Simulation summary

Compound & System & Method & Remark & Harmonic vibrational frequency (intensity-weighted average) [cm-1] \\
\hline
α-cristobalite SiO2(101) with 4.9 single silanols per nm² & band of the rock of CH3 bonded to Si (mixed with the antisymmetric Si-C stretch of CH3 bonded to Si; the 2nd highest in wavenumber of 3 such; 2 modes per cell) at the reacting site before the step O-SiMe3* + SiH2(NEt2)2 → O-SiH2(NEt2)* + SiMe3(NEt2) (earlier: SiMe3(NMe2) binds at O-H and loses NMe2 as HNMe2), 1.6 nm² cell & rev-vdW-DF2 & such values missed their lab check in r2SCAN+rVV10 & 747 \\